[r²SCAN+rVV10] ReMoSe₄ in P-6m2, No. 187: density of states within about 0.2 eV of the Fermi energy = 0.548 states/eV per atom
[PBEsol] Mn3InN in Pm-3m: density of states within about 0.2 eV of the Fermi energy = 0.806 states/eV per atom, spin polarization P close to the Fermi level = -29.20 %, largest single-site spin moment (m_max) = 0.996 μB
[optB88-vdW] ZnNi₄La in P-6m2, No. 187: density of states within about 0.2 eV of the Fermi energy = 0.668 states/eV per atom
[PBE] CoRu₂Mo in P-6m2, No. 187: density of states within about 0.2 eV of the Fermi energy = 1.084 states/eV per atom, spin polarization P close to the Fermi level = 0.36 %, largest single-site spin moment (m_max) = 1.373 μB
[r2SCAN] TaRuO₄ in Cmmm, No. 65: density of states within about 0.2 eV of the Fermi energy = 0.334 states/eV per atom, spin polarization P close to the Fermi level = -74.14 %, largest single-site spin moment (m_max) = 0.883 μB
[PBEsol] NdFeO3 in Pm-3m, at 20 GPa (remark: not the ground state): density of states within about 0.2 eV of the Fermi energy = 1.683 states/eV per atom, spin polarization P close to the Fermi level = 56.14 %, largest single-site spin moment (m_max) = 2.982 μB [experimental value: NdFeO3 (Pnma) at ambient pressure: ordered moment 4.57 μB (for Fe, 43 K)]
[PBE] Fe₂OTe in P2₁/m, No. 11: density of states within about 0.2 eV of the Fermi energy = 0.704 states/eV per atom, spin polarization P close to the Fermi level = -72.80 %, largest single-site spin moment (m_max) = 3.156 μB
[PBE] SrCaFe2O6 in P4/mmm: density of states within about 0.2 eV of the Fermi energy = 0.212 states/eV per atom, spin polarization P close to the Fermi level = -28.75 %, largest single-site spin moment (m_max) = 2.700 μB
[PBE] fluorite-type nickel disilicide, -0.75% uniaxial strain along [110]: density of states within about 0.2 eV of the Fermi energy = 0.303 states/eV per atom, ⟨vF⟩ = 6.840 10⁵ m/s, E_strained − E_unstrained = 0.274 meV/atom, uniaxial stress σ (positive in tension) = -0.933 GPa
[PBE] iron sesquioxide in R-3c, No. 167, -3% uniaxial strain along [0001], other dimensions held: density of states within about 0.2 eV of the Fermi energy = 0.767 states/eV per atom, spin polarization P close to the Fermi level = -99.68 %, largest single-site spin moment (m_max) = 0.936 μB, uniaxial stress σ (positive in tension) = -11.83 GPa [experimental value: unstrained Fe2O3 (α, corundum, R-3c): ordered moment 5 μB (for Fe)]
[r2SCAN] V₄ZrN₅ in Immm, No. 71, on the lattice of ZrTi4N5: density of states within about 0.2 eV of the Fermi energy = 0.747 states/eV per atom
[PBEsol] L10 CuNi in P4/mmm, No. 123 (remark: doubtful): density of states within about 0.2 eV of the Fermi energy = 1.145 states/eV per atom